formula & space group & functional & remark & theoretical band gap E$_{g}$ [eV] \\
\hline
YPm$_{2}$Li$_{3}$Te$_{6}$ & C2/m, no. 12 & HSE & 4f levels left out & 1.4 \\
K$_{2}$Na$_{2}$P$_{4}$O$_{12}$·2H$_{2}$O & P$\bar{1}$, no. 2 & HSE & - & 7.3 \\